Formula & Symmetry & Case & Theory & a-axis lattice constant [Å] & b lattice parameter [Å] & Cell length c [Å] & D_calc [g/cc] & Average nearest-neighbour interatomic distance [Å] & min. Hf–1NN distance [Å] \\
\hline
HfTa2NbC4 & Cmmm & uniaxial strain ∥ [100]: -3% & GGA-PBE & 6.198 & 9.066 & 3.225 & 12.49 & 2.232 & 2.254 \\